Relaxed structures from a DFT study of a neutral Al atom on Ge's site in clean Ge(001)-2×1

They can include metastable forms and reference structures, such as a clean host or a free molecule. Learned potentials proposed many of the starting structures, and made any amorphous part.

A slab (AlGe111H16), relaxed in r2SCAN+rVV10 with the first 32 atoms held:
128
Lattice="11.3144 0 0 0 11.3144 0 0 0 32.5" pbc="T T F"
H 3.415 0.586 6
H 9.072 0.586 6
H 5.071 2.242 6
H 10.728 2.242 6
H 0.586 3.415 6
H 6.244 3.415 6
H 2.242 5.071 6
H 7.899 5.071 6
H 3.415 6.244 6
H 9.072 6.244 6
H 5.071 7.899 6
H 10.728 7.899 6
H 0.586 9.072 6
H 6.244 9.072 6
H 2.242 10.728 6
H 7.899 10.728 6
Ge 4.243 1.414 7
Ge 9.9 1.414 7
Ge 1.414 4.243 7
Ge 7.072 4.243 7
Ge 4.243 7.072 7
Ge 9.9 7.072 7
Ge 1.414 9.9 7
Ge 7.072 9.9 7
Ge 0 0 8.414
Ge 5.657 0 8.414
Ge 2.829 2.829 8.414
Ge 8.486 2.829 8.414
Ge 0 5.657 8.414
Ge 5.657 5.657 8.414
Ge 2.829 8.486 8.414
Ge 8.486 8.486 8.414
Ge 1.414 1.414 9.817
Ge 7.071 1.414 9.824
Ge 4.243 4.243 9.824
Ge 9.899 4.244 9.818
Ge 1.414 7.071 9.824
Ge 7.071 7.072 9.817
Ge 4.242 9.901 9.817
Ge 9.9 9.9 9.824
Ge 2.828 0 11.228
Ge 8.486 0 11.24
Ge 0 2.829 11.227
Ge 5.657 2.828 11.241
Ge 2.829 5.657 11.241
Ge 8.485 5.658 11.229
Ge 0 8.485 11.241
Ge 5.657 8.487 11.227
Ge 4.237 1.408 12.646
Ge 9.905 1.42 12.644
Ge 1.408 4.237 12.644
Ge 7.075 4.249 12.646
Ge 4.249 7.078 12.644
Ge 9.895 7.067 12.647
Ge 1.419 9.905 12.647
Ge 7.066 9.896 12.645
Ge 0.004 0.007 14.063
Ge 2.817 2.818 14.062
Ge 8.497 2.841 14.062
Ge 11.309 5.65 14.063
Ge 5.66 5.664 14.063
Ge 2.84 8.495 14.063
Ge 8.475 8.477 14.063
Ge 5.652 11.308 14.063
Ge 7.072 1.423 15.446
Ge 4.232 4.245 15.45
Ge 1.418 7.074 15.449
Ge 1.41 1.412 15.497
Ge 9.904 4.245 15.5
Ge 7.07 7.067 15.495
Ge 4.248 9.9 15.498
Ge 9.893 9.903 15.451
Ge 2.83 0 16.923
Ge 8.481 0.009 16.86
Ge 0 2.827 16.933
Ge 5.657 2.838 16.854
Ge 2.82 5.655 16.87
Ge 8.488 5.658 16.93
Ge 5.659 8.479 16.928
Ge 11.313 8.486 16.853
Ge 4.268 1.446 18.292
Ge 9.867 1.399 18.312
Ge 7.044 4.225 18.305
Ge 1.429 4.265 18.322
Ge 4.222 7.039 18.309
Ge 9.932 7.097 18.305
Ge 1.387 9.875 18.296
Ge 7.098 9.923 18.298
Ge 5.673 0.021 19.707
Ge 8.419 2.783 19.74
Ge 2.897 2.887 19.732
Ge 5.645 5.64 19.746
Ge 2.765 8.422 19.719
Ge 8.553 8.55 19.722
Ge 11.294 11.293 19.718
Ge 11.312 5.669 19.752
Ge 1.418 1.451 21.012
Ge 7.102 7.122 21.027
Ge 4.2 9.894 21
Ge 9.806 4.268 21.074
Ge 7.029 1.389 21.231
Ge 1.407 7.032 21.248
Ge 9.941 9.916 21.248
Ge 4.296 4.235 21.263
Ge 11.299 2.855 22.397
Ge 5.64 8.519 22.391
Ge 2.795 11.31 22.41
Ge 8.403 5.704 22.521
Ge 8.497 0.013 22.692
Ge 2.868 5.654 22.72
Ge 0.016 8.463 22.725
Ge 5.697 2.814 22.755
Ge 4.078 1.416 23.975
Ge 9.941 1.547 24.004
Ge 1.428 4.092 23.997
Ge 4.342 7.186 24.002
Ge 7.115 9.749 23.992
Ge 1.627 9.798 24.027
Ge 9.748 7.117 24.059
Al 7.306 4.078 24.172
Ge 0.784 0.654 24.776
Ge 10.583 4.927 24.84
Ge 4.956 10.587 24.789
Ge 6.479 6.291 24.882
Ge 2.403 2.383 25.61
Ge 3.338 8.858 25.635
Ge 9.083 3.178 25.727
Ge 8.049 8.102 25.656

A slab (AlGe111H16), relaxed in r2SCAN+rVV10 with the first 32 atoms held:
128
Lattice="11.3144 0 0 0 11.3144 0 0 0 32.5" pbc="T T F"
H 3.415 0.586 6
H 9.072 0.586 6
H 5.071 2.242 6
H 10.728 2.242 6
H 0.586 3.415 6
H 6.244 3.415 6
H 2.242 5.071 6
H 7.899 5.071 6
H 3.415 6.244 6
H 9.072 6.244 6
H 5.071 7.899 6
H 10.728 7.899 6
H 0.586 9.072 6
H 6.244 9.072 6
H 2.242 10.728 6
H 7.899 10.728 6
Ge 4.243 1.414 7
Ge 9.9 1.414 7
Ge 1.414 4.243 7
Ge 7.072 4.243 7
Ge 4.243 7.072 7
Ge 9.9 7.072 7
Ge 1.414 9.9 7
Ge 7.072 9.9 7
Ge 0 0 8.414
Ge 5.657 0 8.414
Ge 2.829 2.829 8.414
Ge 8.486 2.829 8.414
Ge 0 5.657 8.414
Ge 5.657 5.657 8.414
Ge 2.829 8.486 8.414
Ge 8.486 8.486 8.414
Ge 1.415 1.414 9.818
Ge 7.071 1.414 9.824
Ge 4.243 4.243 9.824
Ge 9.9 4.243 9.818
Ge 1.414 7.071 9.825
Ge 7.072 7.072 9.818
Ge 4.243 9.9 9.818
Ge 9.9 9.9 9.824
Ge 2.828 -0.001 11.227
Ge 8.486 0 11.237
Ge 0.001 2.829 11.225
Ge 5.656 2.828 11.238
Ge 2.83 5.657 11.238
Ge 8.485 5.657 11.227
Ge 0 8.486 11.239
Ge 5.658 8.487 11.225
Ge 4.237 1.409 12.645
Ge 9.906 1.42 12.642
Ge 1.411 4.237 12.643
Ge 7.075 4.247 12.645
Ge 4.249 7.077 12.644
Ge 9.895 7.067 12.646
Ge 1.419 9.905 12.646
Ge 7.067 9.896 12.644
Ge 0.005 0.007 14.058
Ge 2.82 2.819 14.058
Ge 8.495 2.835 14.056
Ge 5.663 5.664 14.058
Ge 11.311 5.652 14.055
Ge 2.839 8.494 14.057
Ge 8.476 8.479 14.058
Ge 5.653 11.31 14.058
Ge 4.24 4.243 15.448
Ge 1.418 7.072 15.448
Ge 9.896 9.902 15.45
Ge 1.411 1.413 15.494
Ge 7.075 1.415 15.45
Ge 9.902 4.246 15.487
Ge 7.072 7.069 15.494
Ge 4.247 9.901 15.492
Ge 5.667 2.839 16.849
Ge 0.001 8.488 16.847
Ge 2.833 0.001 16.913
Ge 11.309 2.831 16.913
Ge 2.827 5.653 16.857
Ge 8.495 5.661 16.914
Ge 5.655 8.481 16.917
Ge 8.481 11.311 16.862
Ge 4.273 1.446 18.284
Ge 9.871 1.399 18.3
Ge 7.059 4.23 18.3
Ge 1.425 4.268 18.3
Ge 4.22 7.042 18.302
Ge 9.933 7.098 18.3
Ge 1.396 9.871 18.29
Ge 7.094 9.908 18.307
Ge 5.681 0.031 19.699
Ge 8.446 2.8 19.726
Ge 2.874 2.879 19.697
Ge 5.647 5.637 19.722
Ge 0.023 5.689 19.728
Ge 2.775 8.428 19.712
Ge 8.532 8.507 19.729
Ge 11.289 11.288 19.693
Ge 1.432 1.42 20.997
Ge 4.223 9.889 20.996
Ge 9.867 4.268 21.059
Ge 7.09 7.072 21.072
Ge 7.043 1.416 21.213
Ge 4.258 4.25 21.21
Ge 9.923 9.91 21.213
Ge 1.409 7.054 21.253
Ge 0.049 2.882 22.383
Ge 5.666 8.536 22.398
Ge 2.797 11.287 22.386
Ge 8.488 0.011 22.637
Ge 8.475 5.628 22.55
Ge 5.624 2.804 22.667
Ge 2.896 5.686 22.692
Ge 0 8.498 22.695
Ge 4.083 1.39 23.94
Ge 10.021 1.449 23.941
Ge 1.503 4.107 23.977
Ge 9.767 7.121 24.039
Ge 4.279 7.271 24.02
Ge 1.602 9.817 24.021
Ge 7.117 9.793 24.001
Al 6.975 4.217 24.147
Ge 0.855 0.682 24.768
Ge 9.184 3.529 24.844
Ge 4.964 10.608 24.786
Ge 6.403 6.465 24.876
Ge 10.905 5.189 25.019
Ge 2.472 2.413 25.571
Ge 8.088 8.149 25.609
Ge 3.293 8.915 25.643

A slab (AlGe111H16), relaxed in r2SCAN+rVV10 with the first 32 atoms held:
128
Lattice="11.3144 0 0 0 11.3144 0 0 0 32.5" pbc="T T F"
H 3.415 0.586 6
H 9.072 0.586 6
H 5.071 2.242 6
H 10.728 2.242 6
H 0.586 3.415 6
H 6.244 3.415 6
H 2.242 5.071 6
H 7.899 5.071 6
H 3.415 6.244 6
H 9.072 6.244 6
H 5.071 7.899 6
H 10.728 7.899 6
H 0.586 9.072 6
H 6.244 9.072 6
H 2.242 10.728 6
H 7.899 10.728 6
Ge 4.243 1.414 7
Ge 9.9 1.414 7
Ge 1.414 4.243 7
Ge 7.072 4.243 7
Ge 4.243 7.072 7
Ge 9.9 7.072 7
Ge 1.414 9.9 7
Ge 7.072 9.9 7
Ge 0 0 8.414
Ge 5.657 0 8.414
Ge 2.829 2.829 8.414
Ge 8.486 2.829 8.414
Ge 0 5.657 8.414
Ge 5.657 5.657 8.414
Ge 2.829 8.486 8.414
Ge 8.486 8.486 8.414
Ge 1.415 1.414 9.817
Ge 7.071 1.414 9.824
Ge 4.243 4.243 9.824
Ge 9.899 4.243 9.817
Ge 1.414 7.071 9.824
Ge 7.072 7.072 9.817
Ge 4.242 9.9 9.817
Ge 9.9 9.9 9.824
Ge 2.829 0 11.229
Ge 8.486 0 11.241
Ge 0 2.828 11.227
Ge 5.657 2.829 11.242
Ge 2.829 5.657 11.241
Ge 8.486 5.657 11.23
Ge 0 8.486 11.242
Ge 5.657 8.487 11.227
Ge 4.237 1.409 12.647
Ge 9.906 1.419 12.645
Ge 1.408 4.237 12.644
Ge 7.075 4.249 12.647
Ge 4.249 7.077 12.644
Ge 9.897 7.065 12.647
Ge 1.42 9.905 12.647
Ge 7.066 9.895 12.645
Ge 0.005 0.005 14.065
Ge 2.817 2.82 14.064
Ge 8.498 2.84 14.062
Ge 11.312 5.649 14.066
Ge 5.66 5.665 14.066
Ge 2.84 8.495 14.064
Ge 8.474 8.474 14.062
Ge 5.653 11.31 14.065
Ge 7.076 1.421 15.448
Ge 9.895 9.894 15.449
Ge 1.41 1.414 15.497
Ge 4.234 4.244 15.453
Ge 9.903 4.246 15.499
Ge 1.423 7.071 15.452
Ge 7.069 7.068 15.499
Ge 4.248 9.901 15.497
Ge 2.829 0 16.926
Ge 8.486 0 16.859
Ge -0.001 2.83 16.936
Ge 5.661 2.84 16.857
Ge 2.828 5.657 16.879
Ge 8.486 5.657 16.935
Ge 5.658 8.484 16.936
Ge 11.31 8.475 16.857
Ge 4.271 1.447 18.289
Ge 9.87 1.39 18.305
Ge 7.046 4.223 18.313
Ge 1.426 4.273 18.322
Ge 4.231 7.042 18.322
Ge 9.926 7.092 18.313
Ge 1.387 9.868 18.289
Ge 7.101 9.924 18.305
Ge 5.674 0.028 19.717
Ge 8.436 2.781 19.738
Ge 2.898 2.89 19.725
Ge 2.76 8.425 19.725
Ge 8.536 8.533 19.738
Ge 11.297 11.286 19.716
Ge 11.292 5.649 19.767
Ge 5.679 5.666 19.768
Ge 1.441 1.429 20.997
Ge 4.214 9.887 20.998
Ge 9.801 4.242 21.097
Ge 7.17 7.075 21.096
Ge 7.046 1.394 21.239
Ge 4.278 4.272 21.243
Ge 1.38 7.042 21.243
Ge 9.926 9.92 21.239
Ge 2.827 0.002 22.413
Ge 0.008 2.819 22.378
Ge 5.649 8.497 22.38
Ge 8.486 0 22.695
Ge 5.639 2.809 22.72
Ge 2.829 5.657 22.695
Al 8.485 5.659 22.667
Ge 0.019 8.505 22.719
Ge 4.044 1.455 24.017
Ge 9.901 1.563 23.993
Ge 1.384 4.105 23.959
Ge 4.276 7.206 23.96
Ge 7.074 9.75 23.995
Ge 1.613 9.858 24.017
Ge 7.15 4.093 24.174
Ge 9.823 7.22 24.174
Ge 0.726 0.695 24.782
Ge 10.596 5.067 24.825
Ge 6.378 6.246 24.828
Ge 4.932 10.616 24.781
Ge 2.349 2.437 25.616
Ge 3.31 8.875 25.614
Ge 8.995 3.249 25.662
Ge 7.98 8.065 25.666

A slab (AlGe111H16), relaxed in r2SCAN+rVV10 with the first 32 atoms held:
128
Lattice="11.3144 0 0 0 11.3144 0 0 0 32.5" pbc="T T F"
H 3.415 0.586 6
H 9.072 0.586 6
H 5.071 2.242 6
H 10.728 2.242 6
H 0.586 3.415 6
H 6.244 3.415 6
H 2.242 5.071 6
H 7.899 5.071 6
H 3.415 6.244 6
H 9.072 6.244 6
H 5.071 7.899 6
H 10.728 7.899 6
H 0.586 9.072 6
H 6.244 9.072 6
H 2.242 10.728 6
H 7.899 10.728 6
Ge 4.243 1.414 7
Ge 9.9 1.414 7
Ge 1.414 4.243 7
Ge 7.072 4.243 7
Ge 4.243 7.072 7
Ge 9.9 7.072 7
Ge 1.414 9.9 7
Ge 7.072 9.9 7
Ge 0 0 8.414
Ge 5.657 0 8.414
Ge 2.829 2.829 8.414
Ge 8.486 2.829 8.414
Ge 0 5.657 8.414
Ge 5.657 5.657 8.414
Ge 2.829 8.486 8.414
Ge 8.486 8.486 8.414
Ge 1.414 1.414 9.818
Ge 7.071 1.415 9.824
Ge 4.243 4.243 9.821
Ge 9.9 4.243 9.818
Ge 1.415 7.071 9.824
Ge 7.072 7.072 9.818
Ge 4.243 9.9 9.819
Ge 9.9 9.9 9.823
Ge 2.828 0 11.23
Ge 8.486 0 11.24
Ge 0 2.828 11.23
Ge 5.655 2.831 11.239
Ge 2.831 5.655 11.239
Ge 8.486 5.658 11.23
Ge 0 8.486 11.24
Ge 5.658 8.486 11.23
Ge 4.237 1.413 12.645
Ge 9.904 1.418 12.646
Ge 1.413 4.237 12.645
Ge 7.073 4.249 12.645
Ge 4.249 7.073 12.645
Ge 9.897 7.067 12.647
Ge 1.418 9.904 12.647
Ge 7.067 9.897 12.647
Ge 0.005 0.005 14.067
Ge 5.653 0.001 14.062
Ge 2.819 2.819 14.069
Ge 8.491 2.839 14.061
Ge 0.001 5.653 14.062
Ge 5.662 5.662 14.07
Ge 2.839 8.491 14.061
Ge 8.476 8.476 14.066
Ge 1.409 1.409 15.501
Ge 7.071 1.423 15.456
Ge 4.239 4.239 15.46
Ge 9.903 4.245 15.484
Ge 1.422 7.071 15.457
Ge 7.071 7.071 15.501
Ge 4.246 9.903 15.484
Ge 9.897 9.897 15.456
Ge 8.483 0.003 16.868
Ge 5.656 2.829 16.877
Ge 11.303 2.832 16.922
Ge 2.829 5.656 16.878
Ge 8.496 5.653 16.922
Ge 0.002 8.484 16.868
Ge 5.653 8.496 16.922
Ge 2.832 11.303 16.923
Ge 4.244 1.435 18.304
Ge 9.873 1.393 18.311
Ge 1.435 4.244 18.304
Ge 7.05 4.242 18.303
Ge 4.242 7.049 18.303
Ge 9.928 7.091 18.31
Ge 1.393 9.873 18.312
Ge 7.091 9.928 18.31
Ge 5.668 0.025 19.737
Ge 8.415 2.773 19.734
Ge 2.895 2.895 19.735
Ge 5.637 5.638 19.739
Ge 0.024 5.668 19.737
Ge 2.773 8.415 19.734
Ge 8.55 8.55 19.735
Ge 11.295 11.296 19.739
Ge 1.442 1.445 21.01
Ge 9.869 4.217 21.034
Ge 7.098 7.1 21.009
Ge 4.214 9.872 21.034
Ge 9.926 9.925 21.247
Ge 7.04 1.395 21.264
Al 4.271 4.269 21.256
Ge 1.396 7.039 21.264
Ge 2.832 0.015 22.431
Ge 0.012 2.835 22.432
Ge 8.472 5.657 22.435
Ge 5.655 8.475 22.434
Ge 5.657 2.834 22.734
Ge 2.836 5.655 22.734
Ge 11.313 8.485 22.712
Ge 8.487 11.313 22.713
Ge 4.114 1.433 24.044
Ge 9.874 1.576 24.027
Ge 1.437 4.111 24.047
Ge 7.231 4.195 24.047
Ge 9.743 7.093 24.029
Ge 4.199 7.229 24.046
Ge 7.097 9.739 24.029
Ge 1.578 9.871 24.026
Ge 0.709 0.706 24.813
Ge 10.597 4.945 24.843
Ge 6.359 6.355 24.823
Ge 4.949 10.593 24.842
Ge 2.392 2.387 25.644
Ge 8.049 8.045 25.647
Ge 8.927 3.261 25.668
Ge 3.263 8.923 25.666

A slab (AlGe111H16), relaxed in r2SCAN+rVV10 with the first 32 atoms held:
128
Lattice="11.3144 0 0 0 11.3144 0 0 0 32.5" pbc="T T F"
H 3.415 0.586 6
H 9.072 0.586 6
H 5.071 2.242 6
H 10.728 2.242 6
H 0.586 3.415 6
H 6.244 3.415 6
H 2.242 5.071 6
H 7.899 5.071 6
H 3.415 6.244 6
H 9.072 6.244 6
H 5.071 7.899 6
H 10.728 7.899 6
H 0.586 9.072 6
H 6.244 9.072 6
H 2.242 10.728 6
H 7.899 10.728 6
Ge 4.243 1.414 7
Ge 9.9 1.414 7
Ge 1.414 4.243 7
Ge 7.072 4.243 7
Ge 4.243 7.072 7
Ge 9.9 7.072 7
Ge 1.414 9.9 7
Ge 7.072 9.9 7
Ge 0 0 8.414
Ge 5.657 0 8.414
Ge 2.829 2.829 8.414
Ge 8.486 2.829 8.414
Ge 0 5.657 8.414
Ge 5.657 5.657 8.414
Ge 2.829 8.486 8.414
Ge 8.486 8.486 8.414
Ge 1.414 1.414 9.817
Ge 7.071 1.414 9.825
Ge 4.243 4.243 9.825
Ge 9.9 4.243 9.817
Ge 1.414 7.071 9.825
Ge 7.072 7.072 9.816
Ge 4.243 9.9 9.817
Ge 9.9 9.9 9.825
Ge 2.828 0 11.228
Ge 8.486 0 11.242
Ge 0 2.828 11.228
Ge 5.657 2.828 11.242
Ge 2.828 5.657 11.242
Ge 8.485 5.659 11.227
Ge 0 8.486 11.242
Ge 5.659 8.485 11.227
Ge 4.237 1.407 12.646
Ge 9.906 1.421 12.647
Ge 1.407 4.237 12.646
Ge 7.076 4.251 12.645
Ge 4.251 7.076 12.645
Ge 9.894 7.067 12.645
Ge 1.421 9.906 12.647
Ge 7.067 9.894 12.646
Ge 0.005 0.005 14.065
Ge 2.818 2.818 14.064
Ge 8.496 2.845 14.062
Ge 5.663 5.663 14.069
Ge 11.306 5.651 14.064
Ge 2.844 8.496 14.062
Ge 8.475 8.475 14.066
Ge 5.651 11.307 14.064
Ge 7.072 1.423 15.443
Ge 1.422 7.073 15.442
Ge 1.412 1.411 15.499
Ge 4.238 4.238 15.453
Ge 9.897 4.251 15.503
Ge 7.069 7.069 15.504
Ge 4.251 9.897 15.502
Ge 9.897 9.897 15.452
Ge 8.477 0.006 16.853
Ge 5.66 2.829 16.864
Ge 11.313 2.832 16.929
Ge 2.828 5.66 16.863
Ge 8.482 5.66 16.946
Ge 0.005 8.478 16.853
Ge 5.66 8.482 16.946
Ge 2.832 11.312 16.929
Ge 4.269 1.436 18.307
Ge 9.869 1.393 18.297
Ge 7.021 4.232 18.319
Ge 1.436 4.27 18.307
Ge 4.232 7.021 18.318
Ge 9.921 7.118 18.308
Ge 1.393 9.869 18.297
Ge 7.117 9.921 18.308
Ge 5.675 0.006 19.731
Ge 8.419 2.775 19.723
Ge 2.88 2.88 19.734
Ge 0.006 5.676 19.731
Ge 2.776 8.418 19.723
Ge 11.298 11.298 19.712
Ge 5.658 5.659 19.787
Ge 8.541 8.541 19.752
Ge 1.425 1.428 21.006
Ge 9.87 4.212 21.033
Ge 4.208 9.873 21.033
Al 7.118 7.123 21.102
Ge 7.044 1.39 21.24
Ge 4.261 4.259 21.233
Ge 1.392 7.043 21.241
Ge 9.933 9.931 21.216
Ge 2.811 0.008 22.409
Ge 0.006 2.815 22.409
Ge 8.518 5.623 22.489
Ge 5.619 8.524 22.49
Ge 8.5 0.003 22.69
Ge 5.659 2.829 22.707
Ge 2.832 5.658 22.707
Ge 0.005 8.498 22.691
Ge 4.096 1.408 23.987
Ge 9.865 1.58 24.019
Ge 1.415 4.091 23.989
Ge 1.583 9.86 24.02
Ge 7.236 4.175 24.072
Ge 9.771 7.123 24.057
Ge 4.18 7.232 24.072
Ge 7.13 9.766 24.059
Ge 0.701 0.696 24.768
Ge 10.597 4.984 24.845
Ge 6.344 6.339 24.797
Ge 4.99 10.59 24.844
Ge 2.385 2.379 25.594
Ge 8.031 8.025 25.642
Ge 8.929 3.23 25.705
Ge 3.235 8.924 25.706

A slab (AlGe111H16), relaxed in r2SCAN+rVV10 with the first 32 atoms held:
128
Lattice="11.3144 0 0 0 11.3144 0 0 0 32.5" pbc="T T F"
H 3.415 0.586 6
H 9.072 0.586 6
H 5.071 2.242 6
H 10.728 2.242 6
H 0.586 3.415 6
H 6.244 3.415 6
H 2.242 5.071 6
H 7.899 5.071 6
H 3.415 6.244 6
H 9.072 6.244 6
H 5.071 7.899 6
H 10.728 7.899 6
H 0.586 9.072 6
H 6.244 9.072 6
H 2.242 10.728 6
H 7.899 10.728 6
Ge 4.243 1.414 7
Ge 9.9 1.414 7
Ge 1.414 4.243 7
Ge 7.072 4.243 7
Ge 4.243 7.072 7
Ge 9.9 7.072 7
Ge 1.414 9.9 7
Ge 7.072 9.9 7
Ge 0 0 8.414
Ge 5.657 0 8.414
Ge 2.829 2.829 8.414
Ge 8.486 2.829 8.414
Ge 0 5.657 8.414
Ge 5.657 5.657 8.414
Ge 2.829 8.486 8.414
Ge 8.486 8.486 8.414
Ge 1.413 1.414 9.818
Ge 7.07 1.417 9.823
Ge 4.245 4.242 9.823
Ge 9.897 4.244 9.817
Ge 1.415 7.072 9.824
Ge 7.073 7.069 9.817
Ge 4.242 9.899 9.818
Ge 9.9 9.901 9.824
Ge 2.828 0 11.231
Ge 8.486 0.005 11.24
Ge 5.658 2.829 11.247
Ge 11.309 2.829 11.227
Ge 2.834 5.658 11.24
Ge 8.485 5.657 11.234
Ge 0 8.486 11.243
Ge 5.657 8.481 11.227
Ge 4.236 1.407 12.65
Ge 1.408 4.239 12.633
Ge 9.897 7.068 12.649
Ge 1.419 9.906 12.65
Ge 7.066 9.896 12.634
Ge 9.901 1.424 12.651
Ge 7.076 4.249 12.653
Ge 4.253 7.072 12.651
Ge 0.003 0.007 14.071
Ge 2.808 2.822 14.058
Ge 8.494 2.841 14.08
Ge 0.004 5.648 14.061
Ge 5.664 5.66 14.082
Ge 2.841 8.494 14.069
Ge 8.472 8.484 14.058
Ge 5.656 11.3 14.06
Ge 1.409 1.414 15.502
Ge 7.053 1.418 15.451
Ge 4.235 4.217 15.451
Ge 9.903 4.269 15.498
Ge 1.421 7.073 15.456
Ge 7.093 7.07 15.498
Ge 4.249 9.9 15.502
Ge 9.893 9.899 15.455
Ge 8.481 0.009 16.866
Ge 5.663 2.838 16.872
Ge 11.304 2.832 16.934
Ge 2.837 5.654 16.868
Ge 8.486 5.658 16.944
Ge 0.008 8.494 16.87
Ge 5.661 8.475 16.934
Ge 2.827 11.312 16.938
Ge 4.269 1.44 18.288
Ge 9.873 1.39 18.322
Al 7.05 4.224 18.316
Ge 1.436 4.267 18.308
Ge 4.223 7.043 18.325
Ge 9.929 7.099 18.289
Ge 1.393 9.879 18.309
Ge 7.094 9.924 18.307
Ge 5.673 0.023 19.731
Ge 8.416 2.756 19.743
Ge 2.895 2.89 19.728
Ge 0.004 5.669 19.734
Ge 2.765 8.424 19.735
Ge 8.543 8.537 19.728
Ge 11.299 11.295 19.738
Ge 5.636 5.639 19.754
Ge 1.439 1.45 21.028
Ge 9.871 4.192 21.035
Ge 7.078 7.112 21.039
Ge 4.217 9.875 21.028
Ge 1.386 7.037 21.249
Ge 9.919 9.918 21.248
Ge 7.066 1.375 21.257
Ge 4.255 4.283 21.258
Ge 2.825 0.004 22.426
Ge 8.482 5.658 22.424
Ge 0.014 2.836 22.455
Ge 5.658 8.508 22.457
Ge 5.654 2.821 22.699
Ge 2.816 5.65 22.729
Ge 11.311 8.48 22.71
Ge 8.486 11.3 22.73
Ge 4.097 1.429 24.025
Ge 9.872 1.565 24.038
Ge 7.221 4.207 24.021
Ge 9.747 7.085 24.032
Ge 4.21 7.226 24.035
Ge 1.57 9.869 24.022
Ge 1.452 4.085 24.069
Ge 7.119 9.739 24.074
Ge 0.701 0.696 24.825
Ge 10.612 4.945 24.833
Ge 6.352 6.346 24.821
Ge 4.972 10.605 24.831
Ge 8.911 3.262 25.647
Ge 2.408 2.369 25.661
Ge 8.053 8.017 25.662
Ge 3.261 8.924 25.651

A slab (AlGe111H16), relaxed in r2SCAN+rVV10 with the first 32 atoms held:
128
Lattice="11.3144 0 0 0 11.3144 0 0 0 32.5" pbc="T T F"
H 3.415 0.586 6
H 9.072 0.586 6
H 5.071 2.242 6
H 10.728 2.242 6
H 0.586 3.415 6
H 6.244 3.415 6
H 2.242 5.071 6
H 7.899 5.071 6
H 3.415 6.244 6
H 9.072 6.244 6
H 5.071 7.899 6
H 10.728 7.899 6
H 0.586 9.072 6
H 6.244 9.072 6
H 2.242 10.728 6
H 7.899 10.728 6
Ge 4.243 1.414 7
Ge 9.9 1.414 7
Ge 1.414 4.243 7
Ge 7.072 4.243 7
Ge 4.243 7.072 7
Ge 9.9 7.072 7
Ge 1.414 9.9 7
Ge 7.072 9.9 7
Ge 0 0 8.414
Ge 5.657 0 8.414
Ge 2.829 2.829 8.414
Ge 8.486 2.829 8.414
Ge 0 5.657 8.414
Ge 5.657 5.657 8.414
Ge 2.829 8.486 8.414
Ge 8.486 8.486 8.414
Ge 1.415 1.415 9.819
Ge 7.071 1.408 9.819
Ge 4.242 4.242 9.829
Ge 9.907 4.243 9.812
Ge 1.408 7.071 9.819
Ge 7.072 7.072 9.822
Ge 4.243 9.907 9.812
Ge 9.9 9.9 9.825
Ge 2.831 0.002 11.238
Ge 0.002 2.831 11.238
Ge 5.675 2.828 11.244
Ge 8.487 5.639 11.231
Ge 2.828 5.675 11.244
Ge 5.639 8.487 11.231
Ge 11.312 8.483 11.251
Ge 8.483 11.312 11.251
Ge 7.071 4.254 12.644
Ge 4.254 7.072 12.644
Ge 4.239 1.419 12.65
Ge 9.909 1.415 12.652
Ge 1.419 4.239 12.65
Ge 9.885 7.065 12.65
Ge 1.415 9.909 12.652
Ge 7.065 9.885 12.65
Ge 0.004 0.004 14.079
Ge 2.815 2.815 14.092
Ge 8.493 2.843 14.055
Al 5.663 5.663 14.082
Ge 11.31 5.653 14.07
Ge 2.843 8.493 14.055
Ge 8.475 8.475 14.093
Ge 5.652 11.31 14.07
Ge 1.407 1.406 15.502
Ge 7.072 1.428 15.454
Ge 4.238 4.238 15.453
Ge 9.894 4.25 15.5
Ge 1.427 7.072 15.454
Ge 7.067 7.067 15.504
Ge 4.25 9.894 15.5
Ge 9.899 9.899 15.456
Ge 8.481 0.004 16.869
Ge 5.635 2.825 16.874
Ge 11.311 2.833 16.935
Ge 2.824 5.635 16.874
Ge 8.491 5.68 16.942
Ge 0.003 8.481 16.869
Ge 5.68 8.491 16.942
Ge 2.833 11.311 16.936
Ge 4.273 1.427 18.325
Ge 9.874 1.393 18.31
Ge 7.046 4.222 18.3
Ge 1.426 4.273 18.325
Ge 4.221 7.046 18.299
Ge 9.937 7.09 18.325
Ge 1.393 9.874 18.311
Ge 7.09 9.937 18.325
Ge 8.422 2.774 19.732
Ge 2.887 2.887 19.733
Ge 5.64 5.64 19.731
Ge 2.774 8.421 19.732
Ge 8.547 8.547 19.734
Ge 11.296 11.297 19.733
Ge 5.674 0.018 19.759
Ge 0.018 5.675 19.759
Ge 1.438 1.441 21.033
Ge 9.865 4.216 21.044
Ge 7.097 7.099 21.033
Ge 4.213 9.868 21.044
Ge 7.05 1.398 21.262
Ge 4.268 4.267 21.252
Ge 1.399 7.049 21.262
Ge 9.925 9.924 21.255
Ge 2.823 0.001 22.436
Ge 11.313 2.827 22.436
Ge 8.478 5.66 22.441
Ge 5.657 8.481 22.441
Ge 8.488 0.001 22.715
Ge 5.656 2.833 22.718
Ge 2.834 5.655 22.718
Ge 0.002 8.487 22.715
Ge 4.089 1.44 24.035
Ge 9.876 1.565 24.041
Ge 1.445 4.085 24.037
Ge 7.222 4.217 24.046
Ge 9.748 7.1 24.038
Ge 4.221 7.219 24.045
Ge 7.105 9.744 24.039
Ge 1.567 9.873 24.041
Ge 0.701 0.697 24.831
Ge 10.618 4.958 24.819
Ge 6.359 6.355 24.84
Ge 4.963 10.613 24.818
Ge 8.931 3.27 25.648
Ge 3.273 8.928 25.648
Ge 2.393 2.388 25.653
Ge 8.055 8.05 25.657
